Computed values

| Formula | Symmetry | Case | Functional | Remark | Result |
|---|---|---|---|---|---|
| wurtzite ZnO | P63mc | Cr on Zn's site, charge +2, spin 1, about C3v symmetry | DD-PBE0 on HSE06 geometries | - | net spin on all the Cr atoms 1.88 electrons; net spin on all the O atoms 0.09 electrons; net spin on all the Zn atoms 0.04 electrons |
| m-hafnium oxide | - | Cr-for-Hf substitution, spin-1 center in the +2 charge state, symmetry close to C1 | PBEsol on HSE06 geometries | a lower, rearranged state exists; not a gapped ground state in this method | net spin on all the Cr atoms 1.02 electrons; net spin on all the Hf atoms 0.00 electrons; net spin on all the O atoms 0.98 electrons |
| α-quartz silica | - | Cr-for-Si substitution, spin-2 center in the -2 charge state, symmetry close to C2 | DFT-HSE06 | - | net spin on all the Cr atoms 3.68 electrons; net spin on all the O atoms 0.30 electrons; net spin on all the Si atoms 0.02 electrons |
| β-silicon nitride | - | Cr-for-Si substitution, -1 charge state, S = 3/2, symmetry close to Cs | DD-PBE0 on HSE06 geometries | - | net spin on all the Cr atoms 2.72 electrons; net spin on all the N atoms 0.19 electrons; net spin on all the Si atoms 0.10 electrons |
| beta-gallium oxide | - | Cr-for-Ga substitution, charge +1, spin 1, on the Ga site with 6 O at a mean 2.00 Å, about Cs symmetry | DD-PBE0 on HSE06 geometries | - | net spin on all the Cr atoms 2.01 electrons; net spin on all the Ga atoms 0.03 electrons; net spin on all the O atoms -0.05 electrons |
| silicon | - | Cr on a lattice site, q = 0, S = 1, ~T$_d$ | PBEsol on HSE06 geometries | may be spin-contaminated | net spin on all the Cr atoms 2.68 electrons; net spin on all the Si atoms -0.68 electrons |